First-principles data

We ran r2SCAN on an O atom (bonded to 1 In, 1 Ga and 1 Zn; 3.29 Å from the defect) at an O vacancy (charge +2; the missing O was bonded to 2 In and 1 Zn; nearest metals Zn at 2.0 Å, In at 2.0 Å, In at 2.6 Å, Ga at 3.1 Å and Ga at 3.2 Å) in amorphous InGaZnO4 generated with a cooling rate of 270 K/ps (remark: not checked against measurements; a learned potential made the glass; without the cell's charged background, about 0.2 eV higher per unit of positive charge; with the core hole its sign may differ) and found that its initial-state O 1s binding-energy shift (relative to its element's mean in the defect-free film) is 0.07 eV and its initial-state O 1s binding-energy shift (relative to the same atom without the defect) is 0.04 eV. We ran r2SCAN on an O atom (bonded to 3 In and 1 Zn; 3.60 Å from the defect) at an O vacancy (charge 0; the missing O was bonded to 2 In and 1 Ga; nearest metals In at 1.7 Å, In at 1.9 Å, Ga at 2.3 Å, In at 3.3 Å and In at 3.7 Å) in a-In–Ga–Zn–O with cation ratio In:Ga:Zn = 3:1:2 (remark: not checked against measurements; a learned potential made the glass; it may ionize in a larger cell; with the core hole its sign may differ) and found that its initial-state O 1s binding-energy shift (relative to its element's mean in the defect-free film) is -0.39 eV and its initial-state O 1s binding-energy shift (relative to the same atom without the defect) is -0.21 eV. We ran r2SCAN on an O atom (bonded to 4 Zn; 3.15 Å from the defect) at an O vacancy holding two H (charge +2; as one H on metal and a hydroxyl; the missing O was bonded to 2 Ga and 1 Zn; nearest metals Ga at 1.8 Å, Ga at 1.9 Å, Zn at 2.3 Å, Zn at 2.7 Å and Zn at 3.6 Å) in amorphous Ga-Zn oxide (Ga:Zn = 1:2) (remark: not checked against measurements; a learned potential made the glass; without the cell's charged background, about 0.2 eV higher per unit of positive charge; with the core hole its sign may differ) and found that its initial-state O 1s binding-energy shift (relative to its element's mean in the defect-free film) is -0.34 eV and its initial-state O 1s binding-energy shift (relative to the same atom without the defect) is 0.14 eV. We ran r2SCAN on an O atom (bonded to 2 In and 1 Ga; 2.56 Å from the defect) at an O vacancy holding two H (charge +2; as one H on metal and a hydroxyl; the missing O was bonded to 1 In and 2 Ga; nearest metals Ga at 2.0 Å, In at 2.0 Å, Ga at 2.5 Å, Zn at 3.5 Å and Ga at 3.5 Å) in a-In–Ga–Zn–O with cation ratio In:Ga:Zn = 2:3:1 (remark: not checked against measurements; a learned potential made the glass; without the cell's charged background, about 0.2 eV higher per unit of positive charge; with the core hole its sign may differ) and found that its initial-state O 1s binding-energy shift (relative to its element's mean in the defect-free film) is -0.46 eV and its initial-state O 1s binding-energy shift (relative to the same atom without the defect) is 0.22 eV. We ran r2SCAN on an O atom (bonded to 2 In and 2 Zn; 3.91 Å from the defect) at interstitial H (charge -1; as a hydroxyl; nearest metals Zn at 2.4 Å, Zn at 2.5 Å, Zn at 2.6 Å, Zn at 2.6 Å and Zn at 2.7 Å) in amorphous indium zinc oxide with an atomic In:Zn ratio of 1:3 (remark: not checked against measurements; a learned potential made the glass; it may ionize in a larger cell; metals trap two of the electrons, and in HSE06 such forms are almost never as stable as charge +1; without the cell's charged background, about 0.2 eV higher per unit of positive charge; with the core hole its sign may differ) and found that its initial-state O 1s binding-energy shift (relative to its element's mean in the defect-free film) is 0.12 eV and its initial-state O 1s binding-energy shift (relative to the same atom without the defect) is 0.13 eV. When interstitial H (charge -1; with two electrons trapped on metals) in a-In–Ga–Zn–O with cation ratio In:Ga:Zn = 1:2:1 is calculated with r2SCAN (remark: not checked against measurements; a learned potential made the glass; without the cell's charged background, about 0.2 eV higher per unit of positive charge; with the core hole its sign may differ; some sites may ionize in a larger cell; most sites include a lasting rearrangement of the glass; most sites are probably less stable than at charge +1), the initial-state O 1s binding-energy shift (averaged over the O other than a hydroxyl's within 4 Å of the defect, relative to the same atoms without it, mean over 16 sites) is -0.02 eV, the initial-state O 1s binding-energy shift (averaged over the O other than a hydroxyl's within 4 Å of the defect, relative to the same atoms without it, lowest of 16 sites) is -0.12 eV and the initial-state O 1s binding-energy shift (averaged over the O other than a hydroxyl's within 4 Å of the defect, relative to the same atoms without it, highest of 16 sites) is 0.24 eV. We ran r2SCAN on an O atom (bonded to 2 Ga and 1 Zn; 3.20 Å from the defect) at an O vacancy (charge +2; the missing O was bonded to 2 Ga and 1 Zn; nearest metals Ga at 1.9 Å, Ga at 2.0 Å, Zn at 2.2 Å, Zn at 3.1 Å and Ga at 3.2 Å) in amorphous gallium zinc oxide with an atomic Ga:Zn ratio of 1:1 (remark: not checked against measurements; a learned potential made the glass; without the cell's charged background, about 0.2 eV higher per unit of positive charge; with the core hole its sign may differ) and found that its initial-state O 1s binding-energy shift (relative to its element's mean in the defect-free film) is -0.30 eV and its initial-state O 1s binding-energy shift (relative to the same atom without the defect) is 0.08 eV. When an O atom (bonded to 1 In, 1 Ga and 2 Zn; 2.84 Å from the defect) at interstitial H (charge -1; as a hydroxyl; nearest metals Ga at 2.4 Å, Zn at 2.6 Å, In at 3.0 Å, Ga at 3.1 Å and Zn at 3.3 Å) in a-In–Ga–Zn–O with cation ratio In:Ga:Zn = 1:3:2 is calculated with r2SCAN (remark: not checked against measurements; a learned potential made the glass; metals trap two of the electrons, and in HSE06 such forms are almost never as stable as charge +1; includes a lasting rearrangement of the glass; without the cell's charged background, about 0.2 eV higher per unit of positive charge; with the core hole its sign may differ), the initial-state O 1s binding-energy shift (relative to its element's mean in the defect-free film) is -0.35 eV and the initial-state O 1s binding-energy shift (relative to the same atom without the defect) is -0.11 eV. When an O atom (bonded to 2 Ga and 1 Zn; 3.23 Å from the defect) at an O vacancy holding one H (charge -1; as H on metal; the missing O was bonded to 3 Ga; nearest metals Ga at 1.5 Å, Ga at 1.7 Å, Ga at 1.9 Å, Ga at 3.3 Å and Ga at 3.5 Å) in amorphous gallium zinc oxide with an atomic Ga:Zn ratio of 5:1 is calculated with r2SCAN (remark: not checked against measurements; a learned potential made the glass; metals trap two of the electrons, and in HSE06 such forms are almost never as stable as charge +1; without the cell's charged background, about 0.2 eV higher per unit of positive charge; with the core hole its sign may differ), the initial-state O 1s binding-energy shift (relative to its element's mean in the defect-free film) is -0.28 eV and the initial-state O 1s binding-energy shift (relative to the same atom without the defect) is -0.38 eV. We ran r2SCAN on an O atom (bonded to 1 In and 2 Ga; 3.87 Å from the defect) at an O vacancy holding one H (charge -1; as H on metal; the missing O was bonded to 3 In and 1 Ga; nearest metals Ga at 1.3 Å, In at 1.7 Å, In at 2.6 Å, In at 2.6 Å and In at 3.7 Å) in amorphous In-Ga oxide (In:Ga = 3:1) (remark: not checked against measurements; a learned potential made the glass; metals trap two of the electrons, and in HSE06 such forms are almost never as stable as charge +1; without the cell's charged background, about 0.2 eV higher per unit of positive charge; with the core hole its sign may differ) and found that its initial-state O 1s binding-energy shift (relative to its element's mean in the defect-free film) is -0.18 eV and its initial-state O 1s binding-energy shift (relative to the same atom without the defect) is 0.02 eV. We ran r2SCAN on an O atom (bonded to 2 Ga and 1 Zn; 3.29 Å from the defect) at an O vacancy holding two H (charge +2; as one H on metal and a hydroxyl; the missing O was bonded to 2 In, 1 Ga and 1 Zn; nearest metals In at 2.1 Å, Zn at 2.2 Å, In at 2.2 Å, Ga at 2.4 Å and Ga at 3.7 Å) in a-In–Ga–Zn–O with cation ratio In:Ga:Zn = 10:1:1 (remark: not checked against measurements; a learned potential made the glass; without the cell's charged background, about 0.2 eV higher per unit of positive charge; with the core hole its sign may differ) and found that its initial-state O 1s binding-energy shift (relative to its element's mean in the defect-free film) is 0.57 eV and its initial-state O 1s binding-energy shift (relative to the same atom without the defect) is 0.15 eV. When an O atom (bonded to 3 Ga; 3.32 Å from the defect) at an O vacancy holding one H (charge +1; as H on metal; the missing O was bonded to 2 Ga and 1 Zn; nearest metals Ga at 1.8 Å, Zn at 1.9 Å, Ga at 2.6 Å, Ga at 2.7 Å and Ga at 3.7 Å) in a-In–Ga–Zn–O with cation ratio In:Ga:Zn = 2:1:1 is calculated with r2SCAN (remark: not checked against measurements; a learned potential made the glass; without the cell's charged background, about 0.2 eV higher per unit of positive charge; with the core hole its sign may differ), the initial-state O 1s binding-energy shift (relative to its element's mean in the defect-free film) is 0.56 eV and the initial-state O 1s binding-energy shift (relative to the same atom without the defect) is 0.12 eV. When an O atom (bonded to 4 Zn; 3.81 Å from the defect) at interstitial H (charge +1; as a hydroxyl; nearest metals Zn at 2.5 Å, In at 2.5 Å, Zn at 2.8 Å, In at 2.8 Å and Zn at 2.8 Å) in a-In–Ga–Zn–O with cation ratio In:Ga:Zn = 1:3:6 is calculated with r2SCAN (remark: not checked against measurements; a learned potential made the glass; without the cell's charged background, about 0.2 eV higher per unit of positive charge; with the core hole its sign may differ), the initial-state O 1s binding-energy shift (relative to its element's mean in the defect-free film) is 0.17 eV and the initial-state O 1s binding-energy shift (relative to the same atom without the defect) is -0.08 eV. When an O atom (bonded to 3 In and 1 Zn; to 2 In and 1 Zn without the defect; 3.26 Å from the defect) at interstitial H (charge -1; as a hydroxyl; nearest metals Zn at 2.3 Å, Ga at 2.3 Å, Zn at 2.6 Å, Zn at 2.7 Å and In at 2.7 Å) in a-In–Ga–Zn–O with cation ratio In:Ga:Zn = 4:2:3 is calculated with r2SCAN (remark: not checked against measurements; a learned potential made the glass; metals trap two of the electrons, and in HSE06 such forms are almost never as stable as charge +1; without the cell's charged background, about 0.2 eV higher per unit of positive charge; with the core hole its sign may differ), the initial-state O 1s binding-energy shift (relative to its element's mean in the defect-free film) is -0.30 eV and the initial-state O 1s binding-energy shift (relative to the same atom without the defect) is -0.12 eV. We ran r2SCAN on an O atom (bonded to 3 In and 1 Ga; 3.97 Å from the defect) at interstitial H (charge +1; as a hydroxyl; nearest metals Zn at 2.4 Å, In at 2.5 Å, Ga at 2.5 Å, Ga at 2.5 Å and Zn at 2.6 Å) in a-In–Ga–Zn–O with cation ratio In:Ga:Zn = 2:1:2 (remark: not checked against measurements; a learned potential made the glass; without the cell's charged background, about 0.2 eV higher per unit of positive charge; with the core hole its sign may differ) and found that its initial-state O 1s binding-energy shift (relative to its element's mean in the defect-free film) is 0.05 eV and its initial-state O 1s binding-energy shift (relative to the same atom without the defect) is -0.05 eV. We ran r2SCAN on an O atom (bonded to 2 In and 1 Ga; 3.26 Å from the defect) at an O vacancy holding one H (charge +1; as H on metal; the missing O was bonded to 2 In and 1 Ga; nearest metals Ga at 1.7 Å, In at 2.1 Å, In at 2.8 Å, Ga at 3.1 Å and Ga at 3.2 Å) in amorphous indium gallium oxide with an atomic In:Ga ratio of 1:1 (remark: not checked against measurements; a learned potential made the glass; without the cell's charged background, about 0.2 eV higher per unit of positive charge; with the core hole its sign may differ) and found that its initial-state O 1s binding-energy shift (relative to its element's mean in the defect-free film) is 0.02 eV and its initial-state O 1s binding-energy shift (relative to the same atom without the defect) is 0.05 eV. We ran r2SCAN on an O atom (bonded to 4 Zn; 3.12 Å from the defect) at interstitial H (charge -1; as a hydroxyl; nearest metals Zn at 2.2 Å, Zn at 2.4 Å, In at 2.6 Å, In at 2.6 Å and In at 2.7 Å) in amorphous indium zinc oxide with an atomic In:Zn ratio of 1:1 (remark: not checked against measurements; a learned potential made the glass; metals trap two of the electrons, and in HSE06 such forms are almost never as stable as charge +1; includes a lasting rearrangement of the glass; without the cell's charged background, about 0.2 eV higher per unit of positive charge; with the core hole its sign may differ) and found that its initial-state O 1s binding-energy shift (relative to its element's mean in the defect-free film) is -0.11 eV and its initial-state O 1s binding-energy shift (relative to the same atom without the defect) is -0.43 eV. We ran r2SCAN on an O atom (bonded to 3 In; to 3 In and 1 Zn without the defect; 1.38 Å from the defect) at interstitial H (charge -1; as a hydroxyl; nearest metals Zn at 2.4 Å, Ga at 2.5 Å, In at 2.6 Å, In at 2.7 Å and In at 2.8 Å) in a-In–Ga–Zn–O with cation ratio In:Ga:Zn = 5:1:3 (remark: not checked against measurements; a learned potential made the glass; metals trap two of the electrons, and in HSE06 such forms are almost never as stable as charge +1; without the cell's charged background, about 0.2 eV higher per unit of positive charge; with the core hole its sign may differ) and found that its initial-state O 1s binding-energy shift (relative to its element's mean in the defect-free film) is -0.43 eV and its initial-state O 1s binding-energy shift (relative to the same atom without the defect) is -0.28 eV. We ran r2SCAN on an O atom (bonded to 4 In; 3.88 Å from the defect) at interstitial H (charge -1; as a hydroxyl; nearest metals Zn at 2.5 Å, Ga at 2.5 Å, Zn at 2.5 Å, In at 2.6 Å and In at 2.8 Å) in a-In–Ga–Zn–O with cation ratio In:Ga:Zn = 3:1:1 (remark: not checked against measurements; a learned potential made the glass; it may ionize in a larger cell; metals trap two of the electrons, and in HSE06 such forms are almost never as stable as charge +1; includes a lasting rearrangement of the glass; without the cell's charged background, about 0.2 eV higher per unit of positive charge; with the core hole its sign may differ) and found that its initial-state O 1s binding-energy shift (relative to its element's mean in the defect-free film) is 0.29 eV and its initial-state O 1s binding-energy shift (relative to the same atom without the defect) is -0.10 eV. When an O atom (bonded to 1 Ga and 2 Zn; 3.21 Å from the defect) at an O vacancy (charge 0; the missing O was bonded to 2 In and 2 Zn; nearest metals Zn at 1.7 Å, In at 1.7 Å, In at 2.3 Å, Zn at 3.0 Å and Ga at 3.5 Å) in a-In–Ga–Zn–O with cation ratio In:Ga:Zn = 1:1:2 is calculated with r2SCAN (remark: not checked against measurements; a learned potential made the glass; the structure isn't a minimum in HSE06; with the core hole its sign may differ), the initial-state O 1s binding-energy shift (relative to its element's mean in the defect-free film) is -0.75 eV and the initial-state O 1s binding-energy shift (relative to the same atom without the defect) is -0.09 eV. We ran r2SCAN on an O atom (bonded to 3 In and 1 Ga; 3.99 Å from the defect) at interstitial H (charge -1; as a hydroxyl; nearest metals In at 2.4 Å, In at 2.5 Å, In at 2.8 Å, In at 2.9 Å and In at 2.9 Å) in a-In–Ga–Zn–O with cation ratio In:Ga:Zn = 4:1:1 (remark: not checked against measurements; a learned potential made the glass; it may ionize in a larger cell; metals trap two of the electrons, and in HSE06 such forms are almost never as stable as charge +1; includes a lasting rearrangement of the glass; without the cell's charged background, about 0.2 eV higher per unit of positive charge; with the core hole its sign may differ) and found that its initial-state O 1s binding-energy shift (relative to its element's mean in the defect-free film) is -0.07 eV and its initial-state O 1s binding-energy shift (relative to the same atom without the defect) is 0.07 eV.